[r2SCAN] Zr4MoN2 [#139]: magnetization M = 0.00 μ_B/atom
[Boltzmann equation in PET-MAD, on a structure that the potential relaxed and DFT didn't] SrLa2Al2O7 [#139], temperature: 300, grain: 20: average lattice thermal conductivity at 300 K from the Boltzmann transport equation with a machine-learned potential = 9.01 W/(m·K), phonon thermal conductivity in the direction of highest conductivity at 300 K from Boltzmann transport calculations with an ML potential = 10.04 W/(m·K), lowest directional lattice thermal conductivity at 300 K from the Boltzmann transport equation with a machine-learning interatomic potential = 6.94 W/(m·K), lattice thermal conductivity anisotropy ratio κ_max/κ_min at 300 K (BTE, machine-learned potential) = 1.45, κL,avg (300 K, isotopically pure, BTE, MLIP) = 9.02 W/(m·K), phonon ⟨Γ/ω⟩ at 300 K (MLIP, BTE) = 1.95 %
[r2SCAN] Ni2AlO4 [Fd-3m], (100) surface: γ_surf = 1.20 J/m2
[r2SCAN] Be2B2O5 [Pna21]: magnetization M = 0.00 μ_B/atom
[HISS] Cd3In2Si2P4S4 [#81]: calculated bandgap energy Eg from HISS = 3.01 eV, calculated HISS minimum direct gap minus fundamental gap = 0.00 eV
[r2SCAN+rVV10, for the best-conducting or the mean polarisation] Sr2YO3 [Immm]: photon energy at which the imaginary part of the interband dielectric function reaches 1 (highest-conductivity polarization or polarization average) = 5.21 eV, lowest plasmon energy ħω_p (highest-conductivity or averaged polarization) = 2.36 eV
[r2SCAN] TlNi4O8 [#87], (100)-oriented surface: γ_surf = 0.62 J/m2
[r2SCAN] YSi3O [#164]: ρ = 3.42 g/cm^3, energy above the convex hull of competing phases = 9 meV atom⁻¹, cohesive energy = 5.61 eV atom⁻¹